Computed values

[transition-state theory on rev-vdW-DF2//r2SCAN+rVV10 (no better than guessing on published processes)] bare Mo(110) versus amorphous Si3N4 with surface densities of 4.3 nm⁻² NH2 and 4.3 nm⁻² NH, initial uptake of tetrakis(dimethylamido)molybdenum after the inhibitor bis(dimethylamino)dimethylsilane (100 Pa; a full layer wherever it stays), precursor partial pressure 10 Pa (remark: this method missed its lab check on sticking probabilities; first steps on ideal surfaces, not a film's selectivity; one patch of a glass that a learned potential made; the reference surface relaxed to a lower form; the slab has a lower form; this approach missed its lab check on selectivity; uptake on Mo(110) may be too high): base-10 logarithm of the uptake rate on Mo(110) relative to Si3N4 at 150 °C = -16.1, base-10 logarithm of the uptake rate on Mo(110) relative to Si3N4 at 250 °C = -13.5, base-10 logarithm of the uptake rate on Mo(110) relative to Si3N4 at 350 °C = -11.8